Compound & Space group & Case & Method & Remark & Result \\
\hline
HfZr2TiO8 & I-4 & neutral O vacancy (4-fold site), 24-atom cell, from the pure elements & TPSS & doubtful: it includes the strain energy of another functional's geometry & ΔE$_{f}$ 5.42 eV \\
HfSiC$_{2}$ & R3m & neutral V$_\text{C}$ center (next to 3 Hf and 1 Si), vs. pure elements, 28 atoms/cell & LDA & doubtful: it includes the strain energy of another functional's geometry & ΔE$_{f}$ 1.41 eV \\
YTaSe3S3 & Pm & - & PBE & doubtful: it includes the strain energy of another functional's geometry & heat of formation -0.90 eV atom⁻¹ \\
RbAuO (1 1 0) & I4/mmm & 14.0 Å thin film & PBEsol & - & surface energy σ 0.20 J m⁻² \\
HfZrO4 & I41/a & neutral Zr interstitial, 24-atom cell & HSE06@PBE & - & calculated largest gap near E$_{F}$ 3.475 eV; calculated HOMO-LUMO gap 1.391 eV \\
IrCoAl$_{2}$ & - & film, in (110) orientation,, t ≈ 8 Å, outermost Al atoms replaced with Ni & PBEsol & - & net spin moment 0.47 μB per atom \\
In3P2As & Cm & - & PET-MAD-S 1.6+D3(BJ) (machine-learned potential) & - & B$_{0}$ 64 GPa \\
NaPt$_{3}$B & P6/mmm & Pd$_\text{Pt}$ center, on 1 of 18 sublattice sites & AM05 & - & mean density of states in a window of roughly ±0.4 eV centred on E$_{F}$ 0.289 states/eV per atom \\